{"compound": "clean Co(0001)", "system": "bis(ethylbenzene)molybdenum adsorbed, 1.47 nm² supercell", "method": "r2SCAN+rVV10", "remark": "the adsorbed molecule has a nearly broken bond", "shortest Mo–Co distance between the molecule and the surface (Mo in the molecule, Co in the surface) [Å]": 2.52, "shortest C–Co distance between the molecule and the surface (C in the molecule, Co in the surface) [Å]": 2.09, "maximum Mo-C bond elongation upon adsorption [%]": 101, "sum of the Bader net atomic charges over the adsorbed molecule [e]": -0.07}